Computed values

crystal  case  method  remark  result
bare W(110)  reaction MoCl5 → MoCl4* + Cl* at a full inhibitor layer of bis(dimethylamino)dimethylsilane (bound by SiMe2(NMe2)2 → SiC4H12N* + C2H6N*; 1.3 per nm²), less one molecule per cell,, 1.48 nm² cell, gas at 10 Pa  transition-state theory on r²SCAN+rVV10  not checked against measurements; the product can fall back, so it assumes a further step that takes 1 s; with estimated vibrations  log10 of the net rate per site in s⁻¹, ignoring competing reactions (250 °C) -0.7; log10 of the net rate per site in s⁻¹, ignoring competing reactions (400 °C) -0.3; log10 of the net rate per site in s⁻¹, ignoring competing reactions (550 °C) -0.1
β-Si3N4(0001) with 6.0 OH and 6.0 NH per nm²  reaction O-H* + MoO2Br2 → O-MoO2Br* + HBr, 1.50 nm² cell, gas at 10 Pa  transition-state theory on optB88-vdW//r²SCAN+rVV10  r2SCAN+rVV10 missed its lab check on sticking probabilities; the slab has a lower form  log10 of the net rate per site in s⁻¹, ignoring competing reactions (150 °C) -1.6; log10 of the net rate per site in s⁻¹, ignoring competing reactions (250 °C) -1.4; log10 of the net rate per site in s⁻¹, ignoring competing reactions (350 °C) -1.3; log10 of the net rate per site in s⁻¹, ignoring competing reactions (450 °C) -1.1
a-SiO2 surface covered with fluorine at 4.1 atoms/nm²  reaction Ru(tmm)(CO)3 → Ru(tmm)(CO)2* + CO (Ru(tmm)(CO)3 = tricarbonyl(trimethylenemethane)ruthenium), A = 1.45 nm², P = 10 Pa  transition-state theory on ωB97M-V//r²SCAN+rVV10  r2SCAN+rVV10 missed its lab check on sticking probabilities; a lower path may exist; one patch of a glass that a learned potential made; the slab has a lower form  log10 of the net rate per site in s⁻¹, ignoring competing reactions (150 °C) -15.1; log10 of the net rate per site in s⁻¹, ignoring competing reactions (250 °C) -12.1; log10 of the net rate per site in s⁻¹, ignoring competing reactions (350 °C) -10.1; log10 of the net rate per site in s⁻¹, ignoring competing reactions (450 °C) -8.6
clean Ru(0001) surface  reaction Ru(chd)(CO)3 → Ru(chd)(CO)2* + CO* (Ru(chd)(CO)3 = tricarbonyl(1,3-cyclohexadiene)ruthenium) at a full inhibitor layer of bis(dimethylamino)dimethylsilane (bound by SiMe2(NMe2)2 → SiC6H17N2* + ½ H2; 1.9 per nm²), less one molecule per cell,, A = 1.57 nm², P = 10 Pa  transition-state theory on optB88-vdW//r²SCAN+rVV10  not checked against measurements; an unconfirmed saddle; the product can fall back, so it assumes a further step that takes 1 s; with estimated vibrations  log10 of the net rate per site in s⁻¹, ignoring competing reactions (150 °C) 3.7; log10 of the net rate per site in s⁻¹, ignoring competing reactions (250 °C) 3.3; log10 of the net rate per site in s⁻¹, ignoring competing reactions (350 °C) 3.1
amorphous HfO2 with 6.7 OH/nm²  reaction Hf(NMe2)4 → HfC8H24N4(H)* (in which the surface's O-H bond parts, with what it took from the surface in brackets; Hf(NMe2)4 = tetrakis(dimethylamido)hafnium) at a full inhibitor layer of aniline (bound by aniline + OH* → C6H6N* + H2O; 4.2 per nm²), A = 1.19 nm², P = 10 Pa  transition-state theory on HSE06-D3(BJ)//r²SCAN+rVV10  not checked against measurements; a product has no bond to the surface, and might desorb; one patch of a glass that a learned potential made; the product can fall back, so it assumes a further step that takes 1 s; with estimated vibrations  log10 of the net rate per site in s⁻¹, ignoring competing reactions (150 °C) -17.6; log10 of the net rate per site in s⁻¹, ignoring competing reactions (250 °C) -18.2; log10 of the net rate per site in s⁻¹, ignoring competing reactions (350 °C) -18.6
clean Cu(111) surface  reaction [C4H9S]* + CoCp2 → C5H5* + [C4H9S]Co(C5H5) (CoCp2 = bis(cyclopentadienyl)cobalt) at a full inhibitor layer of butanethiol (bound by BuSH → C4H9S* + ½ H2; 6.1 per nm²), A = 1.48 nm², P = 10 Pa  transition-state theory on r²SCAN+rVV10  not checked against measurements; an inhibitor lifts off the surface, over an unknown barrier; from a constrained structure, not a true saddle; the final products' energy is unknown; with estimated vibrations  log10 of the net rate per site in s⁻¹, ignoring competing reactions (150 °C) -54.0; log10 of the net rate per site in s⁻¹, ignoring competing reactions (250 °C) -44.0; log10 of the net rate per site in s⁻¹, ignoring competing reactions (350 °C) -37.1
hydroxylated monoclinic ZrO2 (-111) surface with a bridging OH density of 4.5 nm⁻²  reaction C4H12NSi* + H2 → C4H13NSi + H* at a full inhibitor layer of bis(dimethylamino)dimethylsilane (bound by SiMe2(NMe2)2 + H* → SiC4H12N* + C2H7N; 2.3 per nm²), A = 1.33 nm², P = 10 Pa  transition-state theory on rev-vdW-DF2//r²SCAN+rVV10  r2SCAN+rVV10 missed its lab check on layers' densities and losses; a higher saddle may lie on the way  log10 of the net rate per site in s⁻¹, ignoring competing reactions (150 °C) -19.4; log10 of the net rate per site in s⁻¹, ignoring competing reactions (250 °C) -15.3; log10 of the net rate per site in s⁻¹, ignoring competing reactions (350 °C) -12.5; log10 of the net rate per site in s⁻¹, ignoring competing reactions (450 °C) -10.5
hydroxylated rutile SnO2(110), with 4.7 terminal OH and 4.7 bridging OH per nm²  reaction OH* + BuSH → SBu* + H2O (BuSH = butanethiol), A = 1.29 nm², P = 10 Pa  transition-state theory on HSE06-D3(BJ)//r²SCAN+rVV10  r2SCAN+rVV10 missed its lab check on sticking probabilities; sensitive to the slab's thickness  log10 of the net rate per site in s⁻¹, ignoring competing reactions (150 °C) -9.2; log10 of the net rate per site in s⁻¹, ignoring competing reactions (250 °C) -7.8; log10 of the net rate per site in s⁻¹, ignoring competing reactions (350 °C) -6.8; log10 of the net rate per site in s⁻¹, ignoring competing reactions (450 °C) -6.1
amorphous Al2O3 with 7.2 OH/nm²  reaction O-H* + Ru(EtCp)2 → O-Ru(EtCp)* + EtCpH (Ru(EtCp)2 = bis(ethylcyclopentadienyl)ruthenium) at a full inhibitor layer of butylphosphonic acid (bound by BuPO3H2 + OH* → PC4H10O3* + H2O; 5.4 per nm²), less one molecule per cell,, A = 1.11 nm², P = 10 Pa  transition-state theory on optB88-vdW//r²SCAN+rVV10  not checked against measurements; a structure isn't fully relaxed; from a constrained structure, not a true saddle; one patch of a glass that a learned potential made; the final products' energy is unknown; the reference layer relaxed to a lower form; the slab has a lower form; with estimated vibrations  log10 of the net rate per site in s⁻¹, ignoring competing reactions (150 °C) -67.2; log10 of the net rate per site in s⁻¹, ignoring competing reactions (250 °C) -54.8; log10 of the net rate per site in s⁻¹, ignoring competing reactions (350 °C) -46.4
clean Si(100)-p(2×2) with buckled dimers  reaction PH2(tBu) → PH2* + tBu* (PH2(tBu) = (tert-butyl)phosphine), A = 1.18 nm², P = 10 Pa  transition-state theory on r²SCAN+rVV10  this method missed its lab check on sticking probabilities; a higher saddle may lie on the way; a lower path may exist; with estimated vibrations  log10 of the net rate per site in s⁻¹, ignoring competing reactions (150 °C) -5.2; log10 of the net rate per site in s⁻¹, ignoring competing reactions (250 °C) -1.8; log10 of the net rate per site in s⁻¹, ignoring competing reactions (350 °C) 0.5; log10 of the net rate per site in s⁻¹, ignoring competing reactions (450 °C) 1.0
bare TiN(100)  reaction ZrCl4 → ZrCl3* + Cl*, 1.16 nm² cell, gas at 10 Pa  transition-state theory on optB88-vdW//r²SCAN+rVV10  r2SCAN+rVV10 missed its lab check on sticking probabilities; the product can fall back, so it assumes a further step that takes 1 s  log10 of the net rate per site in s⁻¹, ignoring competing reactions (150 °C) -14.6; log10 of the net rate per site in s⁻¹, ignoring competing reactions (250 °C) -11.5; log10 of the net rate per site in s⁻¹, ignoring competing reactions (350 °C) -9.5; log10 of the net rate per site in s⁻¹, ignoring competing reactions (450 °C) -8.0